Simulation summary

| crystal | system | theory | remark | static permittivity perpendicular to c (at fixed strain) | static permittivity along c (at fixed strain) |
|---|---|---|---|---|---|
| Na-Sc co-doped wurtzite ZnO with 8.33% Na and 8.33% Sc on the cation sites | relaxed lattice parameters and positions (zero stress), one Zn40Na4Sc4O48 SQS, no configurational averaging | PBEsol | not checked against measurements | 9.54 | 11.22 |
| Be-Zr co-doped wurtzite GaN with 4.17% Be and 4.17% Zr on the cation sites | relaxed lattice parameters and positions (zero stress), one Ga44Be2Zr2N48 SQS, no configurational averaging | HSE06 | not checked against measurements | 9.67 | 10.93 |
| Zn-Ge co-doped wurtzite GaN with 12.5% Zn and 12.5% Ge on the cation sites | relaxed lattice parameters and positions (zero stress), one Ga36Zn6Ge6N48 SQS, no configurational averaging | r2SCAN+rVV10 | not checked against measurements | 10.07 | 11.12 |
| Be-Zr co-doped wurtzite GaN with 25% Be and 25% Zr on the cation sites | relaxed lattice parameters and positions (zero stress), one Ga24Be12Zr12N48 SQS, no configurational averaging | r2SCAN+rVV10 | not checked against measurements | 12.81 | 19.20 |
| w-Zn0.67Mg0.33O with 4.17% Si and 4.17% compensating vacancies on the cation sublattice | relaxed lattice parameters and positions (zero stress), one Zn28Mg16Si2O48 SQS, no configurational averaging | r²SCAN | not checked against measurements | 7.55 | 8.65 |
| Co-doped wurtzite ZnO with Co on 25% of cation sites | relaxed lattice parameters and positions (zero stress), one Zn36Co12O48 SQS, no configurational averaging | HSE06 | not checked against measurements; an electronic state is unsure | 8.08 | 8.84 |